{"formula": "NiSi(010)/Si(001) interface with Ge substituted for Si", "case": "1.69×10¹⁴ atoms/cm²", "xc": "DFT-r2SCAN", "remark": "an idealized interface; this method failed its lab check", "energy change on moving the impurity from bulk silicon to the interface [eV]": -0.02, "interfacial segregation energy relative to bulk NiSi [eV]": -0.46, "partition energy in NiSi relative to Si [eV]": 0.44, "electron barrier change due to interface doping, ΦBn(doped) − ΦBn(clean) [eV]": -0.01}
{"formula": "Mg in place of Ge or Si at the interface of Si0.75Ge0.25 on Si(110)", "case": "1.19×10¹⁴ per cm²", "xc": "DFT-HSE06", "remark": "another sort of site lies lower; the alloy is an ordered stand-in", "energy change on moving the impurity from bulk silicon to the interface [eV]": -0.26, "interfacial segregation energy relative to bulk Si0.75Ge0.25 [eV]": 0.04, "partition energy in Si0.75Ge0.25 relative to Si [eV]": -0.30}
{"formula": "PtSi(110)/Si(111) interface with Ge substituted for Si", "case": "1.3×10¹⁴ atoms/cm²", "xc": "DFT-HSE06", "remark": "an idealized interface; the same calculation in r2SCAN failed its lab check", "energy change on moving the impurity from bulk silicon to the interface [eV]": -0.07, "interfacial segregation energy relative to bulk PtSi [eV]": -0.46, "partition energy in PtSi relative to Si [eV]": 0.38, "electron barrier change due to interface doping, ΦBn(doped) − ΦBn(clean) [eV]": -0.01}
{"formula": "Sb_Si at the graded SiO2/Si(110) interface", "case": "1.59×10¹⁴ atoms/cm²", "xc": "DFT-HSE06", "remark": "another sort of site lies lower; a nearly equal site gives another shift; an idealized interface; this method failed its lab check", "energy change on moving the impurity from bulk silicon to the interface [eV]": -0.09}
{"formula": "interstitial Cl at the CoSi2(001)/Si0.5Ge0.5(001) interface", "case": "1.62×10¹⁴ atoms/cm²", "xc": "DFT-HSE06", "remark": "the contact is strongly strained; a lone dopant may differ; an idealized interface; the same calculation in r2SCAN failed its lab check", "interfacial segregation energy relative to bulk Si0.5Ge0.5 [eV]": -1.20, "interfacial segregation energy relative to bulk CoSi2 [eV]": -1.90, "partitioning energy (bulk CoSi2 minus bulk Si0.5Ge0.5) [eV]": 0.70}
{"formula": "Mg in place of Al or Ga at the interface of AlN on GaN(0001)", "case": "2.85×10¹⁴ per cm²", "xc": "DFT-HSE06", "interfacial segregation energy relative to bulk GaN [eV]": -0.06, "interfacial segregation energy relative to bulk AlN [eV]": -0.23, "partitioning energy (bulk AlN minus bulk GaN) [eV]": 0.17}
{"formula": "substitutional Pb impurity (Ge or Si site) at the Ge-on-Si(110) interface", "case": "1.59×10¹⁴ atoms/cm²", "xc": "DFT-HSE06", "energy change on moving the impurity from bulk silicon to the interface [eV]": 0.00, "energy change on moving the impurity from bulk germanium to the interface [eV]": -0.02, "E(impurity in Ge) − E(impurity in Si) [eV]": 0.02, "band offset shift (Ge − Si) [eV]": -0.01}
{"formula": "As in place of Si at the interface of Al(001) on Si(001)", "case": "0.42×10¹⁴ per cm²", "xc": "DFT-r2SCAN", "remark": "the contact is strongly strained; the reference site may not be converged; an idealized interface; this method failed its lab check", "energy change on moving the impurity from bulk silicon to the interface [eV]": -1.15}